| crystal | space group | system | theory | result | experiment |
|---|---|---|---|---|---|
| Nb2Sn | Cmcm | - | r²SCAN | E_f 0.00 eV/atom | - |
| rhombohedral nickel trifluoride | R-3 | - | r2SCAN+U | density ρ 4.48 g/cm^3; energy relative to competing phases -97 meV atom⁻¹ | - |
| rhombohedral KNN | R3m | - | r²SCAN | density ρ 4.48 g/cm^3; energy relative to competing phases 14 meV atom⁻¹; crystal binding energy relative to isolated atoms 5.93 eV/atom | Na0.5K0.5NbO3 (alloy, Amm2): density 4.46 g/cm³ (ceramic, hot pressed, 98.9% dense) |
| orthorhombic KIBr2Cl2 | Fmmm | - | r2SCAN+rVV10 | volume 33.5 Å³/atom | - |
| trigonal PdZr3S6 | P31m | - | r²SCAN | density ρ 4.36 g/cm^3; energy relative to competing phases -1 meV atom⁻¹; crystal binding energy relative to isolated atoms 5.51 eV/atom | - |
| hexagonal SrCd3Ga2 | P6/mmm | - | r²SCAN | net magnetic moment μ 0.00 μ_B/atom | - |
| orthorhombic NaLiZnCl4 | Pna21 | - | r2SCAN, of the electrons alone, at long wavelengths | birefringence Δn 0.016; n 1.577 | - |
| monoclinic trifluorosilanol | Pc | - | HSE | computed min. direct gap 8.80 eV | - |
| orthorhombic mercury(II) bromide | Cmc21 | - | r²SCAN | CBM effective mass 0.40 m0 | - |
| orthorhombic Na3Sm2(BO3)3 | Ima2 | - | r²SCAN | volume 11.6 Å³/atom | - |
| rhombohedral Ba3Pb5S8 | R3m | start: r²SCAN | GW (G0W0 from r2SCAN) | computed band gap Eg 2.27 eV | - |
| Y2Ru3Si5 | Ibam | - | PBEsol, Reuss's bound at 300 K | BR (300 K, PBEsol) 163.9 GPa | - |